Calculated properties

formula & space group & case & method & longest distance from V to its first shell of neighbours [Å] & mean transverse strain [%] \\
\hline
NbO$_{4}$V & Pmma & [010] axis strained uniaxially by +3% & GGA-PBE & 2.081 & -1.047 \\